Calculations on a bilayer of α-In2Se3-type Ga2Se3 (fourfold side down) in AbBcA CaAbC stacking (sites lettered from the bottom, anions in capitals) with HSE06-D3(BJ) on r2SCAN+rVV10 geometries (remark: not checked against measurements; sensitive to the layer spacing, which this method didn't relax) yield an energy relative to AbBcA BcCaB stacking of 11.56 meV per unit cell.

Calculations on a bilayer of α-In2Se3-type Ga2S3 (fourfold side down) in AbBcA CaAbC stacking (sites lettered from the bottom, anions in capitals) with LDA (remark: not checked against measurements) yield an energy relative to AbBcA BcCaB stacking of 3.9 meV per unit cell, an interlayer separation measured between the facing planes of atoms of 3.028 Å, an electrostatic potential of the top vacuum region relative to the bottom one of -2960.8 mV, an interlayer C-mode frequency (rigid-layer approximation) of 15.5 1/cm and a rigid-layer LBM frequency of 29.1 1/cm.